Simulation summary

- AsRuSb(010) surface (#31), terminated by As over Ru, from the bulk band edges: DFT-r2SCAN VBM depth below vacuum 5.31 eV
- Cl9Nd7S6(100) surface (#13), terminated by half a plane of Cl over Cl and Nd, from the bulk band edges: DFT-HSE06 (remark: 4f levels left out) VBM depth below vacuum 5.75 eV
- α-MnO4S(110) surface, terminated by O over S and 2 O, from the bulk band edges: DFT-HSE06 VBM depth below vacuum 10.11 eV
- ordered BeSnAs1.5P0.5(11-1) surface (#5), terminated by As over Sn, from the bulk band edges: DFT-r2SCAN VBM depth below vacuum 5.18 eV
- LaO8V2Y(101) surface (#119), terminated by Y over 2 O, from the bulk band edges: DFT-HSE06 VBM depth below vacuum 6.97 eV
- chalcopyrite In0.5Ga0.5As(101) surface, terminated by half a plane of As over In, from the bulk band edges: r2SCAN+rVV10 VBM depth below vacuum 4.84 eV
- Ag2AsO6V(001) surface (#2), terminated by half a plane of O over Ag, from the bulk band edges: DFT-HSE06 VBM depth below vacuum 7.57 eV
- BeCdTe2(100) surface (#26), terminated by CdTe over BeTe, from the bulk band edges: DFT-HSE06 VBM depth below vacuum 5.21 eV
- La2MnO6V(001) surface (#14), terminated by 2 O over MnV, from the bulk band edges: r2SCAN+U VBM depth below vacuum 4.49 eV
- SrMn(SeO3)2 (P21/c), (001) surface, ending in MnSeO over half a plane of O, half a plane of O and O, from the bulk band edges: DFT-HSE06 VBM depth below vacuum 5.94 eV
- LuBiO3 (C2/c), (111) surface, ending in half a plane of O over Bi, from the bulk band edges: DFT-r2SCAN VBM depth below vacuum 5.64 eV
- BeTe4Zn3(210) surface (#215), terminated by half a plane of Zn over Te, Zn (out of ZnBe) and Te, from the bulk band edges: r2SCAN+rVV10 VBM depth below vacuum 5.01 eV
- In3SbS6 (P21/m), (101) surface, ending in half a plane of Sb over 3 S, from the bulk band edges: DFT-HSE06 VBM depth below vacuum 6.07 eV
- MgAgAs-type ErPtSb(311) surface, terminated by half a plane of Er over Sb, from the bulk band edges: DFT-HSE06 (remark: 4f levels left out) VBM depth below vacuum 3.20 eV
- BeCdS2(110) surface (#26), terminated by CdBeS over S, from the bulk band edges: DFT-HSE06 VBM depth below vacuum 6.32 eV
- In3S5Tl(100) surface (#12), terminated by TlS over In, from the bulk band edges: DFT-r2SCAN VBM depth below vacuum 6.25 eV
- beta-GeSe2(001) surface, terminated by 3 Se over 2 Se, from the bulk band edges: DFT-HSE06 VBM depth below vacuum 6.30 eV
- double perovskite AlCa2O6Ta(001) surface, terminated by Ca2O2 over 2 O, from the bulk band edges: DFT-r2SCAN VBM depth below vacuum 4.87 eV
- Br3CsTi(20-1) surface (#12), terminated by half a plane of Br over Ti, from the bulk band edges: r2SCAN+U+rVV10 VBM depth below vacuum 5.38 eV
- antifluorite K2Te(111) surface, terminated by K over Te, from the bulk band edges: r2SCAN+rVV10 VBM depth below vacuum 3.77 eV
- ordered AgAlTe0.5Se1.5(110) surface (#5), terminated by Se over Al, from the bulk band edges: r2SCAN+rVV10 VBM depth below vacuum 5.88 eV
- Bi2BrHoO4(001) surface (#123), terminated by half a plane of Br over Bi, from the bulk band edges: DFT-r2SCAN (remark: 4f levels left out) VBM depth below vacuum 6.99 eV
- C12H8Cl2CoN4S2(110) surface (#2), terminated by half a plane of H over H, from the bulk band edges: DFT-HSE06 VBM depth below vacuum 5.58 eV
- Bi3GaS6(110) surface (#36), terminated by S over Bi, S and S, from the bulk band edges: r2SCAN+rVV10 VBM depth below vacuum 6.14 eV